DFT results

PBEsol predicts that Co substituting for Ru (next to 1 Ge, 6 Ru and 6 Si) in Ru4GeSi3 (R3) (1 in 16) has a substitutional energy of 0.39 eV.
r2SCAN gives N substituting for O (5-fold site) in CaIrO3 (Cmcm) (1 in 18) a substitutional energy of 2.99 eV.
LDA predicts that B substituting for C in Mo3CP2 (R32) (1 in 4) (remark: doubtful: it includes the strain energy of another functional's geometry) has a substitutional energy of -0.93 eV.
r2SCAN predicts that a substitutional Bi impurity at the Se site (BiSe) (next to 3 W) in WMoSe₂S₂ (#156) (1 out of 8) (remark: doubtful: it includes the strain energy of another functional's geometry) has a substitutional energy of 2.62 eV.